DFT results

Compound; Symmetry; Case; Functional; Remark; Result
VMn₂PO₇; No. 8; neutral interstitial lithium, 33 atoms/cell; AM05; -; calculated gap between the highest occupied and lowest unoccupied levels 0.200 eV
ZnCuHf; No. 157; palladium on the copper site (next to 6 Hf and 3 Zn), 1 out of 9; r²SCAN; -; density of states N(E) averaged over approximately EF ± 0.4 eV 0.552 states/eV per atom
Mn₄V₃Si; No. 166; tin on the vanadium site (8-fold site), 1 out of 12; PBEsol+DMFT; -; "maximum long-time d-shell magnetic moment in the paramagnetic phase 0.439 μ_B; largest instantaneous d-shell magnetic moment 1.933 μ_B"
Al₂GaNi₄Y; No. 166; -; DFT-LDA; doubtful: it includes the strain energy of another functional's geometry; formation energy -0.53 eV/atom
NbTaSr₃O₈; No. 160; -; GGA-PBEsol; -; formation energy -3.00 eV/atom
Cd₂BeO₃(110); No. 36; 10.0 Å slab; HSE; -; calculated lowest direct bandgap 1.886 eV
TaSi3C4; P3m1; Mo substituting for Si (site 2 of 3), 1 in 12; r²SCAN; doubtful: it includes the strain energy of another functional's geometry; energy of substitution 2.30 eV
AlIn₂PSb₂; No. 156; mercury on the indium site (site 3 of 4), 1 out of 16; GGA-PBEsol; doubtful: the moment doesn't fit the electron count, so bands are partly filled on this k-mesh; "total spin moment per cell 0.531 μ_B; maximum local spin moment 0.061 μ_B"
InYSe₃(010); No. 11; 8.3 Å slab; HSE; -; electron affinity 3.95 eV
In₂AgAuNi; No. 156; -; MACE-MPA-0 (machine-learned potential); -; lowest optical-branch frequency at the BZ center (negative for an imaginary mode) 49.53 1/cm
Ga₂BaGe₂; No. 139; -; r²SCAN; -; formation energy -0.39 eV/atom
ordered HfS₀.₅Se₁.₂₅Te₀.₂₅; No. 6; antimony on the selenium site (site 4 of 5), 1 out of 20; rVV10; doubtful; energy of substitution 2.47 eV
AlZnNi₄; No. 12; -; PBEsol+DMFT; -; "maximum long-time d-shell magnetic moment in the paramagnetic phase 0.111 μ_B; largest instantaneous d-shell magnetic moment 0.970 μ_B; quasiparticle mass renormalization 1.514"
Ga₂NiPd₃La₂; No. 156; hafnium on the lanthanum site (14-fold site), 1 out of 8; r²SCAN; -; density of states N(E) averaged over approximately EF ± 0.4 eV 0.554 states/eV per atom
Al₂Nb₃; No. 127; -; r²SCAN; -; density of states N(E) averaged over approximately EF ± 0.2 eV 0.371 states/eV per atom
Ni₂Zr₃Si₄; No. 12; -; GGA-PBEsol; without LO-TO splitting; highest Γ-point phonon frequency 455 1/cm
BiSc₂Se; No. 166; -; r²SCAN; -; "density of states N(E) averaged over approximately EF ± 0.2 eV 0.512 states/eV per atom; mean carrier speed at the Fermi energy 4.411 10⁵ m/s"
PtMg₂Sr(001); No. 63; 16.2 Å slab; GGA-PBEsol; -; work function 3.23 eV
Co₂Y₅Si; No. 69; hafnium on the yttrium site (5-fold site), 1 out of 20; HSEsol; -; density of states N(E) averaged over approximately EF ± 0.4 eV 0.638 states/eV per atom
W6PCl17; Imm2; neutral Cl vacancy (site 3 of 8), 24-atom cell; GGA-PBEsol; doubtful; "total spin moment per cell 0.495 μ_B; maximum local spin moment 0.123 μ_B"
Ti3Au4Al; I4/mmm; (100) surface, 4.4 Å film; HSE; doubtful: it includes the strain energy of another functional's geometry; γ_surf 1.38 J/m²
HfSnGe2O8; Cmmm; (100) surface, 9.7 Å film; HISS+SOC; doubtful: it includes the strain energy of another functional's geometry; γ_surf 1.36 J/m²
ordered W₀.₅Mo₀.₅Se₀.₅Te₁.₅; No. 31; nanosheet, 1 monolayer; DFT-LDA; -; electron effective mass 0.46 mₑ
Ir₅Cr; -; (101̄0)-oriented film, approximately 12 Å in thickness, {11-20}-oriented with respect to the parent hexagonal axes; HSE; -; density of states N(E) averaged over approximately EF ± 0.2 eV 0.869 states/eV per atom
NiLa₂N₂; No. 139; oxygen on the nitrogen site, 1 out of 10; r²SCAN; -; energy of substitution -3.20 eV
Li4OsH6; R-3c; Re substituting for Os, 1 in 4; r²SCAN; -; total spin moment per cell 1 μ_B
Ni₄PdW; No. 216; neutral tungsten vacancy defect, 24 atoms/cell; r²SCAN; -; "average nearest-neighbor outward relaxation at the defect site 0.024 Å; maximum atomic displacement in the host lattice 0.030 Å"
W2CoNi; C2/m; (010) surface, 6.9 Å film; GGA-PBEsol; doubtful; magnetic moment 0.07 μB/atom
MgPtSn; F-43m; neutral Sn vacancy, 24-atom cell, from the pure elements; rMS-RPBEl; doubtful; defect formation energy 2.87 eV
ScZr3In3; -; (0001) film, about 12 Å thick (on the ordered crystal's own axes); HISS; -; calculated VBM–CBM gap 0.00 eV
CrTi; No. 194; iron on the chromium site, 1 out of 18; r2SCAN+rVV10; -; density of states N(E) averaged over approximately EF ± 0.4 eV 1.144 states/eV per atom
V₂Ta₃CN₄; No. 187; neutral carbon vacancy defect, 40 atoms/cell; PBEsol+DMFT; -; "maximum long-time d-shell magnetic moment in the paramagnetic phase 0.203 μ_B; largest instantaneous d-shell magnetic moment 1.763 μ_B"